compound; symmetry; case; method; magnetic moment [μB per atom]; experimental value
Ca2MgCo9; No. 160; -; PBE; 1.12; -
L21 Ni2MnGa; -; -; PBE; 1.01; saturation moment per atom 1.05 μB
Ru3Ir2Co; No. 164; under uniaxial strain of -1.5% in the [0001] direction; PBE; 0.20; -
Cs2HfTiBr6; No. 164; -; HSE06; 0.20; -